First-principles data

| formula | space group | system | functional | E_ads(O) from the RPA [eV] |
|---|---|---|---|---|
| (112) CaPd2Si2 surface | I4/mmm, #139 | sites: 1 | RPA, on RPBE's structures | -0.86 |